Computed values

rev-vdW-DF2 gives CH$_3$CH$_2$CH$_2$C* → CH$_3$CH$_2$CHC* + H* on Ir(211) a d$_{TS}$(C-H), breaking bond of 1.46 Å, a modulus of the imaginary harmonic frequency of the transition structure on a rigid slab of 661 cm⁻¹, a net QTAIM charge on the adsorbate in the transition state of -0.24 e and a ZPE difference between transition state and initial state of -0.12 eV. r2SCAN meta-GGA gives an O vacancy (charge +1; the missing O was bonded to 2 Ga and 1 Zn; nearest metals Ga at 1.5 Å, Zn at 2.3 Å, Ga at 2.4 Å, Ga at 3.0 Å and Ga at 3.1 Å) in Ga-Zn-O in the amorphous phase (Ga:Zn at. ratio 2:1) (remark: not checked against measurements; a learned potential made the glass; this form is never the stable one in HSE06) an RMS field spread σ$_B$ of the whole In, Ga and H EPR hyperfine pattern about its center of gravity of 125.3 mT, an overall ESR hyperfine broadening from In, Ga and H nuclei (standard deviation σ, single dominant nucleus excluded) of 3.7 mT and a spin participation ratio (as a fraction of a cell of about 170 atoms) of 0.030. RPBE//rev-vdW-DF2 predicts that the reaction C2H5* → CH3* + CH2* on Si-terminated C54-TiSi2(111) has an activation energy (E$_a$) relative to the adsorbed reactant state of 2.01 eV. HSE06 hybrid DFT gives F_O in the Ru(0001)/a-Al$_2$O$_3$/Ru(0001) stack (8.2 Å from the electrode's outer plane at interface 1, in the amorphous Al2O3, at a site bonded to 3 Al, 10.5×10¹³ per cm²) (remark: one site in one model; includes another atom's leaving its site; the charge is unsure; run without spin) a stable charge state for E$_F$ at the electrode Fermi level of 1 e. ωB97M-V//ωB97X-D3(BJ) gives gas-phase CH$_3$OH activation by RhCl(CO)$_2$ through oxidative addition to yield RhH(CH$_3$O)Cl(CO)$_2$ (remark: this method missed its lab check on transition metals' reaction enthalpies) an enthalpy change from reactants to products at 298 K of 34.4 kJ mol⁻¹, a molar Gibbs energy change on reaction at 100 °C and a pressure of 1 bar of 97.1 kJ mol⁻¹, a molar Gibbs energy change on reaction at 200 °C and a pressure of 1 bar of 114.0 kJ mol⁻¹, a molar Gibbs energy change on reaction at 300 °C and a pressure of 1 bar of 130.6 kJ mol⁻¹ and a molar Gibbs energy change on reaction at 400 °C and a pressure of 1 bar of 147.0 kJ mol⁻¹. r2SCAN+rVV10 gives one Sc atom on a free-standing 1H-WS$_2$ monolayer with an S tetravacancy, two adjacent sites vacant in both the top and bottom faces (where it lands) (remark: this method missed its lab check) an absolute out-of-plane displacement from the sheet mid-plane of 2.09 Å. rev-vdW-DF2 predicts that the reaction SiN(CH3)2* → N(CH3)2* + Si* on Si-terminated Mo5Si3(110) (remark: not checked against measurements) has a reaction energy for separately adsorbed reactants and products of 0.06 eV. r2SCAN with semicore states predicts that an In atom (bonded to 4 O at 2.00 to 2.22 Å) in amorphous InGaZnO4 (defect-free, quenched sample 8) (remark: such values missed their lab check, which had only other elements; a learned potential made the glass) has a C_Q(¹¹⁵In) of -362 MHz. PBE0-D3(BJ)//ωB97X-D3(BJ) gives the gas-phase dissociative electron attachment e⁻ + Si(CH2tBu)(OMe)3 → Si(OMe)3⁻ + CH2tBu (remark: not checked against measurements) a thermochemical threshold at 0 K of 2.55 eV. HSE06 ΔSCF on r2SCAN geometries predicts that an In atom (with a share of the trapped electrons; neighbours O at 2.08, 2.24 and 2.26 Å; nearest metal In at 2.93 Å; 1.35 Å from the defect) at an O vacancy (charge 0; the missing O was bonded to 3 In; nearest metals In at 1.3 Å, In at 2.2 Å, In at 3.0 Å, Zn at 3.3 Å and In at 3.3 Å) in amorphous oxide with a metal composition of In:Ga:Zn = 5:1:6 (remark: not checked against measurements; a learned potential made the glass; includes a lasting rearrangement of the glass) has an In 3d core-level binding energy shift relative to the In average in the defect-free film of -0.41 eV. scalar-relativistic r2SCAN gives a free pair of neutral cadmium and bismuth atoms (lowest electronic state found, spin-unrestricted) a N↑ − N↓ at 2.8 Å separation of 3. CCSD(T)//ωB97X-D3(BJ) predicts that the vapor-phase conversion of CoCl$_2$ and SiH$_3$ into CoCl and SiH$_3$Cl by an abstraction mechanism (remark: the same calculation in ωB97M-V missed its lab check on activation energies; the saddle lies below the separated products; part of the path wasn't followed, so the barrier may be higher; its basis overbinds saddles with such heavy atoms, so the barrier is probably too low) has a transition-state enthalpy at 298 K (relative to the separated reactants, triplet path) of -130.3 kJ/mol. ωB97M-V//PBE0-D3(BJ) predicts that the gas-phase reaction SeH → Se + H has a bond dissociation enthalpy, ΔH_298 of 312.3 kJ mol⁻¹, a ΔG (298 K, 1 bar) of 287 kJ mol⁻¹, a ΔG (500 K, 1 bar) of 268 kJ mol⁻¹ and a ΔG (700 K, 1 bar) of 249 kJ mol⁻¹. r2SCAN meta-GGA predicts that an O atom (bonded to 3 In and 1 Zn; 3.48 Å from the defect) at an O vacancy (charge +2; the missing O was bonded to 2 In and 2 Zn; nearest metals In at 2.2 Å, In at 2.3 Å, Zn at 2.4 Å, Zn at 2.8 Å and Zn at 3.0 Å) in amorphous oxide with a metal composition of In:Ga:Zn = 3:1:1 (remark: not checked against measurements; a learned potential made the glass; without the cell's charged background, about 0.2 eV higher per unit of positive charge; with the core hole its sign may differ) has an initial-state O 1s core-level shift (CLS) from the mean O binding energy in the defect-free film of 0.20 eV and an initial-state O 1s core-level binding energy shift relative to the same atom in the defect-free structure of 0.29 eV. rev-vdW-DF2//r2SCAN+rVV10 predicts that the etch step (*Ge)2(*GeCl)SiCl → the surface without it + SiCl2(g) (SiCl2 leaving, with its neighbour's Cl; Ge in place of three of the site's Si neighbours) on Si(100)-(2×1), with one Cl on each dimer atom (1.18 nm² cell) (remark: r2SCAN+rVV10 missed its lab check on barriers; for the first to leave a perfect terrace) has an activation energy E$_a$ of 3.09 eV, an E$_{TS}$ − E$_{products}$(ads) of 0.12 eV and an overall activation energy with desorption included, taken as the largest climb from any state to a later one of 3.50 eV. RPBE//r2SCAN+rVV10 gives the reaction La(hfac)* + Cl* + Hhfac(g) → La(hfac)2* + HCl(g) at a top La atom (originally bonded to 8 Cl) on LaCl$_3$(10$\bar{1}$0) (1.96 nm² cell) (remark: not checked against measurements) a ligand-uptake reaction energy of 0.95 eV. r2SCAN meta-GGA gives an O atom (bonded to 1 In and 2 Ga; 3.36 Å from the defect) at an O vacancy holding one H (charge +1; as H on metal; the missing O was bonded to 2 Ga and 1 Zn; nearest metals Ga at 1.9 Å, Zn at 1.9 Å, Ga at 2.4 Å, Ga at 3.7 Å and Zn at 3.9 Å) in amorphous oxide with a metal composition of In:Ga:Zn = 1:3:2 (remark: such values missed their lab check; a learned potential made the glass) a nuclear quadrupole coupling constant C_Q of ¹⁷O of -4.47 MHz and an EFG asymmetry parameter η of 0.84. CCSD(T)//ωB97X-D3(BJ) gives the gas-phase dissociation BH3(py) → BH2(py) + H (py: pyridine) (remark: not checked against measurements) a bond dissociation energy at 0 K of 3.02 eV. HSE06 on r2SCAN geometries predicts that a Zn atom (neighbours O at 1.94, 2.01 and 2.03 Å; H at 1.67 Å; nearest metal In at 2.95 Å; 1.67 Å from the defect) at interstitial H (charge -1; as H on metal; nearest metals Zn at 1.7 Å, In at 2.0 Å, Ga at 2.7 Å, In at 3.2 Å and In at 3.3 Å) in amorphous oxide with a metal composition of In:Ga:Zn = 2:1:1 (remark: such values missed their lab check; a learned potential made the glass; usually not the lowest form at this charge; the sign means little, as η is near 1) has a ⁶⁷Zn quadrupolar coupling constant C_Q of -23.1 MHz and an EFG asymmetry parameter η of 0.90. r2SCAN-D4//ωB97X-D3(BJ) predicts that the gas-phase ion-pair dissociation e⁻ + CClBr$_2$ → CBr$_2$⁺ + Cl⁻ + e⁻ (remark: not checked against measurements) has a thermochemical threshold at 0 K of 8.11 eV. ωB97M-V/SMD//B3LYP-D4 predicts that the breaking of the Si-N bond by H$_2$F$_3$⁻(aq) in SiN_x modeled as the cluster Si(NHSiH$_3$)$_3$-NH$_2$ (3 further explicit waters, etchant at 1 mol/L, associative path) (remark: this method missed its lab check; the change with temperature is unreliable; ωB97M-V's Si-N barriers are far below those from measured etch rates) has a ΔG‡ at 80 °C (maximum rise in G from the reactants or any prior minimum) of 30.2 kJ mol⁻¹ and a per-bond log10 TST rate (rate in s⁻¹) for 1 M etchant at T = 80 °C of 8.4. ωB97M-V//ωB97X-D3(BJ) predicts that gaseous Re(OH)3⁺ (cation of: trihydroxorhenium) (remark: a ground state's spin is unsure) has a ground state multiplicity M of 4. ωB97M-V/SMD//B3LYP-D4 predicts that the second transition state in the aqueous cleavage of the Si-O bond of Si(OSiH3)3-OH (a cluster model of SiO2) by HO2⁻ (keeping its O-O bond) (3 further explicit waters, etchant at 1 mol/L, associative path; at this point: Si-O breaks and H transfer) has a Si(central)–O(leaving) Wiberg index of 0.26, an IAO-derived charge of the silicon center of 1.86 e and a partial charge on the leaving oxygen from intrinsic atomic orbital analysis of -0.75 e. PBEsol (partly with r2SCAN force constants) + T-matrix and Boltzmann transport predicts that Mo on C's site in 4H-SiC (P63mc) (4H polytype, hexagonal (h) C site, charge +2, Mo relaxed off the site, like an interstitial beside a vacancy, no free-carrier scattering, 1e20 defects/cm³, averaged over directions) (remark: the same calculation in r2SCAN missed its lab check on dopants that give free carriers; the defect's scattering is probably a little low; from a small supercell, whose images affect the defect strongly) has a κ$_{lat}$(200 K) of 167 W m⁻¹ K⁻¹, a κ$_{lat}$(400 K) of 88.2 W m⁻¹ K⁻¹ and a κ$_{lat}$(600 K) of 65.6 W m⁻¹ K⁻¹.